Computed values

formula	space group	system	functional	result
MnMg6O8	Fm-3m, No. 225	-	r2SCAN+U	largest atomic magnetic moment 2.65 Bohr magnetons; saturation magnetization 0.00 T; energetic preference for ferromagnetism over the lowest-lying alternative ordering -2 meV per magnetic atom
CaAs2	Pna21	(210) surface	r2SCAN meta-GGA	specific surface energy 0.32 J m⁻²